Computed values

Compound	Space group	Method	Average volume per atom [Å^3/atom]
ordered PbSi0.25Ge0.75	R3m	MACE-MPA-0 (machine-learned potential)	31.6
Ti3Ru	Fm-3m	r2SCAN meta-GGA	15.7
KHg2InSe4	I222	r2SCAN+D3(BJ)-ATM	30.5
Sn4MgSe2Te3	R3m	DFT (PBEsol)	28.1
Cd2ZnSe3	Cm	r2SCAN meta-GGA	26.7
ordered HfTe2.5Se0.5	Pm	rVV10	29.0
ScAuS2	R-3m	r2SCAN meta-GGA	22.8
YFCl2	C2/c	r2SCAN-L	20.3